DFT results

1. the aqueous cleavage of the Hf-N bond of Hf(NH2)3-NHHf(NH2)3 (a cluster model of a nitrogen-rich nitride of Hf) by acid hydrolysis with H3O⁺, 3 further explicit waters, etchant at 1 mol/L, hydrolysis: ωB97M-V/C-PCM//B3LYP-D4 (remark: this method missed its lab check; the metal has fewer neighbors than in many solids, so may react far more easily than its film; the metal may hold too few waters; ωB97M-V's barriers on metals are below measured ones; forms with a further bridge, which can be much lower, were left out) Gibbs energy barrier at 25 °C (largest rise from the reactants or any minimum reached first) 33.8 kJ/mol, log10 of the Eyring rate per bond in s⁻¹ (25 °C, 1 mol/L of etchant) 6.9
2. surface-hydroxylated (0001) α-Al2O3 (areal density of bridging OH = 15.3 nm⁻²), O atom (bonded to W) of intact adsorbed WOF4, areal coverage of 0.73 per square nanometer: r²SCAN ΔSCF on r²SCAN+rVV10 geometries (remark: not checked against measurements; less sure, as electrons probably drifted into a level that the hole pulls down) core-level O 1s binding-energy shift (relative to O bonded to W in gaseous WOF4) -2.97 eV, final-state (screening) part of the O 1s shift (relative to O bonded to W in gaseous WOF4) -1.39 eV
3. surface reaction Al(CH3CH(CH2)CH3)(CH3O)(ads) → Al(CH3O)(ads) + CH3CH(CH2)CH3(ads) on the Al termination of Al3Ta(110): RPBE//rev-vdW-DF2 (remark: this method puts whole depositions too far uphill) reaction energy (each species adsorbed separately) 0.85 eV
4. clean Si0.25Ge0.75(001)-2×1, band of the Si-H stretch of SiH bonded to two Ge and Si (one mode per cell) at the reacting site after the step GeH4(g) → GeH3* + H* (at the two atoms of one dimer (bare Si and bare Si)), 2.5 nm² supercell: r²SCAN+rVV10 (remark: the product may have lower forms) mean length of the stretching bonds 1.493 Å, Cartesian force constant between the bond's two atoms (along the bond) 16.1 eV/Å²
5. α-Si3N4 (No. 159), Pd at an interstitial site (Pd_i): G0W0@r²SCAN + r²SCAN relaxation energies (remark: a lower state may be missing; less sure for a partly filled d or f shell; the host's gap may be too narrow; not converged with the cell's size; not checked against measurements) transition level above valence band (+1/0) 2.59 eV, transition level above valence band (0/-2) 5.70 eV
6. amorphous In2O3, O atom (bonded to 3 In; 2.89 Å from the defect) at interstitial H (charge -1; as H on metal; nearest metals In at 1.8 Å, In at 1.9 Å, In at 2.8 Å, In at 2.9 Å and In at 3.5 Å): r²SCAN (remark: not checked against measurements; a learned potential made the glass; usually not the lowest form at this charge; without the cell's charged background, about 0.2 eV higher per unit of positive charge; with the core hole its sign may differ) initial-state O 1s binding-energy shift (relative to its element's mean in the defect-free film) -0.65 eV, initial-state O 1s binding-energy shift (relative to the same atom without the defect) -0.19 eV
7. Ca5Pd2 (No. 15), crystal structure from r²SCAN, cell edges b, c, a in order of increasing length: LAK + Boltzmann transport with a constant relaxation time (remark: the same calculation in r2SCAN missed its lab check on Hall coefficients for a constant mean free path) ordinary weak-field Hall coefficient at 295 K (negative if electron-like) (averaged over directions) -4.51 ×10⁻¹⁰ m³/C
8. dissociative electron capture by gaseous WO2F2 to give WOF2 + O⁻: r²SCAN-D4//ωB97X-D3(BJ) (remark: not checked against measurements) thermochemical threshold energy at 0 K 5.95 eV